According to HSE, Si$_{\mathrm{Se}}$ in SnSiSe$_{3}$ [P2$_{1}$/c] (Wyck. 4e, frac. coords [0.51, 0.72, 0.81]) (remark: further charges may be stable) has a transition level above valence band (+2/+1) of 0.04 eV, a transition level below conduction band (+2/+1) of 2.17 eV, a transition level above valence band (+1/0) of 0.28 eV, a transition level below conduction band (+1/0) of 1.93 eV, a transition level above valence band (0/-2) of 1.13 eV and a transition level below conduction band (0/-2) of 1.08 eV.

According to r²SCAN+rVV10 with HSE06 band edges, P on Si's site in Mg2SnSiAs4 [I-4] has a transition level above valence band (+1/0) of 1.41 eV, a transition level below conduction band (+1/0) of 0.48 eV, a transition level above valence band (0/-1) of 1.57 eV and a transition level below conduction band (0/-1) of 0.32 eV.

Experiment gives ZnSe (F-43m) a defect level above the valence band of 0.7 eV (for As, acceptor, Se site) and a defect level above the valence band of 110 meV (for As, acceptor, approximate value). At the r²SCAN with HSE06 band edges level, As on Se's site in zinc-blende ZnSe [F-43m] (remark: further charges may be stable) shows a transition level above valence band (0/-1) of 0.75 eV and a transition level below conduction band (0/-1) of 1.67 eV.

At the HSE level, H$_{\mathrm{i}}$ in spinel Y$_{2}$MgSe$_{4}$ shows a transition level above valence band (+1/-1) of 1.47 eV and a transition level below conduction band (+1/-1) of 0.70 eV.